First-principles data

Bis(cyclopentadienyl)cobalt adsorbed on a full inhibitor layer of bis(dimethylamino)dimethylsilane (bound by SiMe2(NMe2)2 + H* → SiC4H12N* + C2H7N; 0.7 per nm²) on methylated amorphous SiO2 (a model of SiOCH), with 2.8 Si-CH3 and 1.4 OH per nm² (1.45 nm² cell, gas at 10 Pa) was studied in transition-state theory on optB88-vdW//r2SCAN+rVV10 (remark: not checked against measurements; one patch of a glass that a learned potential made; the slab may have a lower form; with estimated vibrations), where its log10 of the equilibrium fractional coverage by the intact molecule, ignoring reactions (250 °C) equals -5.2.